Calculated properties

HSE06 predicts that the point defect N_i× in InNb (I4/mmm) (24-atom supercell, Nb-rich conditions) (remark: doubtful: it includes the strain energy of another functional's geometry) has a defect formation energy of -0.86 eV.

PBEsol gives a neutral N interstitial in SrMg3Ag2 (P6/mmm) (36-atom cell, from the pure elements) a defect formation energy of -0.80 eV.

r²SCAN predicts that the point defect V_Cd× in Zn2HgCdSe4 (Pmm2) (relative to the pure elements, supercell of 32 atoms) has a defect formation energy of 3.44 eV.

MACE-MPA-0 (machine-learned potential) gives the point defect V_Sr× (next to 4 Ga and 3 Zn) in GaZn3Sr4 (Pmm2) (relative to the pure elements, supercell of 32 atoms) (remark: doubtful: it relaxed to a cell whose proportions differ from the given one's by over 8%) a defect formation energy of 1.69 eV.

HSE06 gives the point defect V_Li× in AgLiCl2 (I-42d) (relative to the pure elements, supercell of 32 atoms) (remark: doubtful: it includes the strain energy of another functional's geometry) a defect formation energy of 4.94 eV.

r²SCAN gives the point defect V_Pd× in PdPt4Ru (P4/mmm) (relative to the pure elements, supercell of 54 atoms) a defect formation energy of 1.06 eV.

rev-vdW-DF2 predicts that the point defect V_Te× (site 2 of 4) in ZrHf2Se2Te4 (P3m1) (relative to the pure elements, supercell of 36 atoms) (remark: doubtful: it includes the strain energy of another functional's geometry) has a defect formation energy of 3.30 eV.

PET-MAD-S 1.6 (machine-learned potential) predicts that a neutral Ca-on-Ag antisite in Ca4Pt3Ag (R-3m) (32-atom cell, from the pure elements) has a defect formation energy of 0.65 eV.

r²SCAN gives a neutral Pd vacancy in YRh2PdGa4 (R-3m) (32-atom cell, from the pure elements) a defect formation energy of 0.99 eV.

PBEsol gives a neutral Ga vacancy (site 2 of 4) in InGa4P5 (R3m) (30-atom cell, from the pure elements) a defect formation energy of 4.38 eV.

PBEsol gives the point defect V_Sc× (site 1 of 3) in Ga2InSc3N6 (Amm2) (relative to the pure elements, supercell of 24 atoms) a defect formation energy of 9.09 eV.

BLYP predicts that the point defect V_Cs× (4-fold site) in ZnCs4As2 (R-3m) (relative to the pure elements, supercell of 28 atoms) (remark: doubtful: it includes the strain energy of another functional's geometry) has a defect formation energy of 1.08 eV.